Simulation summary

At the TM level, the (100) surface of Hg2ZnTe3 (I-4m2) (11.2 Å film) shows an E_vac − E_CBM of 4.13 eV.